Computed values

Au$_4$InSbSn$_2$ in I4/mmm by HSE06 hybrid DFT => theoretical band gap with SOC 0.00 eV
Hf$_5$Sb$_9$ in P4/n by r2SCAN meta-GGA => theoretical band gap with SOC 0.00 eV
WPd2 in Immm by r2SCAN meta-GGA => theoretical band gap with SOC 0.00 eV
Mo$_2$Pd$_3$Pt$_2$ in C2/m by r2SCAN meta-GGA => theoretical band gap with SOC 0.00 eV
YZrAu2 in Amm2 by r2SCAN meta-GGA => theoretical band gap with SOC 0.00 eV
Ni3Pt4Zn2 in C2/m by r2SCAN meta-GGA => theoretical band gap with SOC 0.00 eV
K$_2$Rb$_3$S$_6$U in C2/m by r²SCAN+rVV10 => theoretical band gap with SOC 0.00 eV
InORb in Cmcm by HSE06 hybrid DFT => theoretical band gap with SOC 0.00 eV
BiCm3Sn4O14 in R-3m by r2SCAN meta-GGA => theoretical band gap with SOC 2.18 eV
zinc-blende BiGa in F$\bar{4}$3m by HSE06 hybrid DFT => theoretical band gap with SOC 0.00 eV
Au$_3$BiSb in P$\bar{1}$ by r2SCAN meta-GGA => theoretical band gap with SOC 0.00 eV
AuGe$_3$Te$_4$Y$_8$ in R$\bar{3}$m by r²SCAN+rVV10 => theoretical band gap with SOC 0.00 eV
BaIr2P2 in C2/c by r2SCAN meta-GGA => theoretical band gap with SOC 0.00 eV
Tl2HgPtBr6 in Fm-3m by HSE06 hybrid DFT => theoretical band gap with SOC 0.00 eV
Au$_2$C$_3$N$_3$Sc$_8$ in P$\bar{3}$m1 by r2SCAN meta-GGA => theoretical band gap with SOC 0.00 eV
La$_5$P$_4$Sb in C2/m by HSE06 hybrid DFT => theoretical band gap with SOC 0.00 eV
Au$_6$NiZn$_5$ in Immm by r2SCAN meta-GGA => theoretical band gap with SOC 0.00 eV
Ba6Bi2Te3O18 in Immm by r2SCAN meta-GGA => theoretical band gap with SOC 2.30 eV
PdTe$_2$Y$_6$ in P$\bar{6}$2m by r²SCAN+rVV10 => theoretical band gap with SOC 0.00 eV
Ag$_2$CaSe$_4$Te in Imma by HSE06 hybrid DFT => theoretical band gap with SOC 0.00 eV
PbCr5Se8 in C2/m by r2SCAN meta-GGA => theoretical band gap with SOC 0.00 eV
Ba4Sb2F in I4/mmm by r²SCAN+rVV10 => theoretical band gap with SOC 0.00 eV
Au$_2$BiIn in Pm by r2SCAN meta-GGA => theoretical band gap with SOC 0.00 eV
Heusler Pd2MnSb in Fm-3m by r2SCAN meta-GGA => theoretical band gap with SOC 0.00 eV
IrRhY$_2$ in P4/mmm by r2SCAN meta-GGA => theoretical band gap with SOC 0.00 eV
AsHgSb in P3m1 by HSE06 hybrid DFT => theoretical band gap with SOC 0.00 eV
HfIr$_2$Ru in P4/mmm by r2SCAN meta-GGA => theoretical band gap with SOC 0.00 eV
Sc6SbAs3P2 in C2/m by r2SCAN meta-GGA => theoretical band gap with SOC 0.00 eV
Np$_2$O$_{10}$Y$_3$ in C2/m by r2SCAN meta-GGA => theoretical band gap with SOC 0.00 eV
Ba2Rh2Ir3B4 in Fmmm by r2SCAN meta-GGA => theoretical band gap with SOC 0.00 eV
Mn$_4$PtTi$_5$ in P4/mmm by r2SCAN meta-GGA => theoretical band gap with SOC 0.00 eV
Al$_4$La$_6$Pt$_{13}$ in Im$\bar{3}$m by r2SCAN meta-GGA => theoretical band gap with SOC 0.00 eV